3C-SiC [F-43m] | non-SCC DFTB (tight binding) | relative total energy (P63mc phase taken as zero) -5.36 meV/atom
zinc-blende hafnium monocarbide | PET-OMat-S (machine-learned potential) | relative total energy (P63mc phase taken as zero) 75.63 meV/atom
wurtzite zinc sulphide [P63mc], initial structure: wurtzite | GGA-PBE | relative total energy (P63mc phase taken as zero) 1.41 meV/atom
1T-tin(IV) sulfide | PBE+D3(BJ) | relative total energy (P63mc phase taken as zero) -1.15 meV/atom